DFT results

Formula	Space group	Case	Method	Maximum spin magnetic moment on a single atom [Bohr magnetons]
Ni3 O6 S1	R3, no. 146	fixed Ni3SeO6 cell	GGA-PBEsol	1.574